DFT results

We ran hybrid DFT (HSE06) on rhombohedral TiSn3S6Se2 in R-3m and found that its calculated electronic band gap is 1.03 eV.
When InGa3Al3Sb7 in R3m is calculated with DFT (r2SCAN) (remark: without LO-TO splitting), the highest optical phonon frequency at Γ is 327 cm⁻¹.
We ran DFT (PBEsol) on monoclinic BaSrAsSbO6 in Cm and found that its formation energy is -2.04 eV per atom.
When tetragonal BaAg2Sn2 in I4/mmm (under biaxial strain of +0.75% in the (100) plane) is calculated with DFT (r2SCAN), the lowest Γ-point phonon frequency excluding acoustic modes (imaginary reported as negative) is 12.75 cm⁻¹.